Simulation summary

formula  space group  method  result
Rb₂NaNi₂F₇  #139  r²SCAN+U  m_e* in the ab plane 3.0 m_e
Ca₃Mg₄Au₄  #71  DFT-r2SCAN  Au 5d PDOS per atom integrated over occupied states 9.8; mean energy of the filled gold 5d states measured from the Fermi level -5.01 eV
Fe₂Ni₉Al  #123  DFT-r2SCAN  spectral width of the hyperbolic regime 0.00 eV; average interband dielectric loss factor ε″ over the 800–2500 nm band 47
LiNiCoF₆  #102  DFT-HSE06  computed energy band gap 3.04 eV
Ca2Pd  P-62m  DFT-r2SCAN  real part of the dielectric function at 633 nm -7.9; imaginary part of the dielectric function at 633 nm 11
Rh₂VGe  #63  DFT-r2SCAN  Ge 4p PDOS per atom integrated over occupied states 2.8; mean energy of the filled germanium 4p states measured from the Fermi level -4.50 eV
CuMg30AlO32  P4/mmm  DFT-r2SCAN  principal component of the electric field gradient at the copper site -1.46 ×10²¹ V/m²; (V_xx − V_yy)/V_zz at the Cu site 0.00; Cu NQCC (absolute value) 7.74 MHz; max. NQR freq. (Cu) 3.87 MHz; principal component of the electric field gradient at the aluminum site 0.58 ×10²¹ V/m²; (V_xx − V_yy)/V_zz at the Al site 0.00
SrZn₃Sn₃  #166  DFT-r2SCAN  computed energy band gap 0.00 eV
KBa₂P₅  #36  r²SCAN+rVV10  splitting of the top two valence bands 0.00 eV
VRu₂Pd  #123  DFT-r2SCAN  atomic volume 13.6 Å³ per atom
RbPbSbBr₆  #149  r²SCAN+rVV10  principal component of the electric field gradient at the antimony site -0.069 ×10²¹ V/m²; (V_xx − V_yy)/V_zz at the Sb site 0.00; Sb NQCC (absolute value) 0.906 MHz; max. NQR freq. (Sb) 0.272 MHz; principal component of the electric field gradient at the bromine site 19.5 ×10²¹ V/m²; (V_xx − V_yy)/V_zz at the Br site 0.85
AgAuS₄  #13  r²SCAN+SOC  VB spin splitting 0.00 meV; linear-in-k valence-band spin-splitting parameter 0.00 eV Å; spin splitting of the conduction band 0.00 meV; conduction-band spin-splitting constant α 0.00 eV Å